Calculated properties

We ran optB88-vdW on orthorhombic SnGeSi₂O₈ [Imm2] (uniaxial strain ε = +1% along [010]) and found that its hole conductivity effective mass (directional harmonic mean) is 1.503 m0, its E(ε) − E(0) is 1.093 meV per atom and its uniaxial stress (tension positive) is 3.590 GPa.
We ran optB88-vdW on rhombohedral lithium aluminum disulfide (LiAlS₂) [R3m] (in the LiGaS₂ lattice) (remark: doubtful) and found that its hole conductivity effective mass (directional harmonic mean) is 0.928 m0.
We ran LDA on orthorhombic W₂TeO₉ [Cmmm] (remark: doubtful) and found that its hole conductivity effective mass (directional harmonic mean) is 1.695 m0.
When monoclinic Hf₃SiO₈ [P2/m] (under an applied pressure of 3 GPa) is calculated with WC, the hole conductivity effective mass (directional harmonic mean) is 1.898 m0.
We ran revPBE+D3(BJ) on rhombohedral cadmium(II) chloride (CdCl₂) [R-3m] ((0001) biaxial strain, ε = +1%) (remark: doubtful) and found that its hole conductivity effective mass (directional harmonic mean) is 1.256 m0.
When trigonal Y₂GaAl₃N₆ (yttrium gallium aluminum nitride) [P3m1] is calculated with rSCAN, the hole conductivity effective mass (directional harmonic mean) is 0.603 m0.
When trigonal MoSSe [P3m1] ((0001) biaxial strain, ε = +1.5%) is calculated with GFN1-xTB (tight binding) (remark: doubtful: it relaxed to a cell whose proportions differ from the given one's by over 8%), the hole conductivity effective mass (directional harmonic mean) is 1.426 m0, the E(ε) − E(0) is 4.440 meV per atom and the average in-plane normal stress (+ tensile, − compressive) is 2.424 GPa.
We ran vdW-DF-cx on alpha-lead monoxide [P4/nmm] ((001) biaxial strain, ε = +1.5%) (remark: doubtful) and found that its hole conductivity effective mass (directional harmonic mean) is 2.643 m0.